Calculated properties

gas-phase dissociative ionization e⁻ + ZrCl(OMe)2 → ZrCl(OMe)⁺ + OCH3 + 2 e⁻ | B2GP-PLYP-D3(BJ)//ωB97X-D3(BJ) (remark: not checked against measurements) | thermochemical threshold energy at 0 K: 11.72 eV
gas-phase dissociative electron attachment e⁻ + SiMe2(NHtBu) → SiMe(NHtBu) + CH3⁻ | ωB97M-V//ωB97X-D3(BJ) (remark: not checked against measurements) | thermochemical threshold energy at 0 K: 1.86 eV